DFT results

an orthorhombic intermetallic Co4Ni3(110) slab in No. 71 (8.0 Å film) was studied in r2SCAN, where its mean density of states in a window of roughly ±0.2 eV centred on EF equals 0.891 states/eV per atom, its DOS spin polarization near EF equals -68.19 % and its maximum site-projected spin moment equals 2.036 Bohr magnetons.
The (010) surface of LaTl5Te4 in C2/m (9.2 Å film) was studied in N12 (remark: doubtful: it includes the strain energy of another functional's geometry), where its specific surface energy equals 0.22 J/m².
A (11-20)-oriented surface of rhombohedral molybdenum nickel silicide (MoNi2Si3) in No. 160 (7.5 Å film) was studied in mTASK, where its mean density of states in a window of roughly ±0.2 eV centred on EF equals 0.539 states/eV per atom.
Within PBEsol, cubic zinc lead sulfide (ZnPb3S4) in No. 221 (remark: doubtful: the cell and its end members may not have kept one structure) is found to have an excess enthalpy over a mechanical mixture of Fm-3m PbS and Fm-3m ZnS of 136.2 meV per atom.
Cd substituting for Pt in fluorite-type PtAl2 in Fm-3m (1 in 16) was studied in HSE06, where its mean density of states in a window of roughly ±0.4 eV centred on EF equals 0.307 states/eV per atom.
orthorhombic YAlGeO5 in No. 55 was studied in AM05, where its calculated max. energy gap near EF equals 4.178 eV and its calculated E_gap (HOMO-LUMO) equals 4.178 eV.
Pt substituting for Pd in Sc3Pd2Zn7 in C2/m (1 in 6) was studied in HSE06, where its mean density of states in a window of roughly ±0.4 eV centred on EF equals 0.537 states/eV per atom.
Within BEEF-vdW, hexagonal WC in P-6m2 is found to have a mean density of states in a window of roughly ±0.4 eV centred on EF of 0.159 states/eV per atom.
A Sr atom occupying a Pb lattice site (SrPb) (6-fold site) in tetragonal Pb3O4 (1 in 12) was studied in LDA (remark: doubtful), where its net magnetic moment of the simulation cell (spin only) equals 0.181 Bohr magnetons and its maximum site-projected spin moment equals 0.013 Bohr magnetons.
tetragonal intermetallic La2Au4CuGa3 in No. 115 was studied in HISS, where its bulk modulus B equals 101 GPa.
Within SCAN+rVV10, Lu3Te2SeH3 in R32 is found to have a cell volume per atom of 17.0 Å3/atom.
Within r²SCAN+rVV10, tetragonal intermetallic ZrNi2Cu in No. 139 is found to have a calculated bandgap energy of 0.00 eV.